Simulation summary

TaNiGe (#189), neutral Ge vacancy (next to 3 Ni and 6 Ta), 27-atom supercell | r²SCAN | electronic density of states near the Fermi level (within about 0.4 eV): 0.662 states/eV per atom
Pt₅Ag₆ (#8) | r²SCAN | electronic density of states near the Fermi level (within about 0.4 eV): 0.493 states/eV per atom
MgScSe₂ (#160) | DFT-LDA | electronic density of states near the Fermi level (within about 0.4 eV): 0.521 states/eV per atom
HfTi₆SiC₄ (#187) | SG4 | electronic density of states near the Fermi level (within about 0.4 eV): 0.468 states/eV per atom
Ni₆BSi₂ (#157) | GGA-PBEsol | electronic density of states near the Fermi level (within about 0.4 eV): 0.489 states/eV per atom
NbW (#129), neutral W vacancy, 32-atom supercell | r2SCAN+SOC | electronic density of states near the Fermi level (within about 0.4 eV): 0.721 states/eV per atom
La₂YPt₄Ga₃ (#21), neutral Y antisite on the La site, 30-atom supercell | rev-vdW-DF2 | electronic density of states near the Fermi level (within about 0.4 eV): 0.617 states/eV per atom
PdAl₂ (#62), Au replacing Pd, 1 in every 8 substituted | optB88-vdW | electronic density of states near the Fermi level (within about 0.4 eV): 0.240 states/eV per atom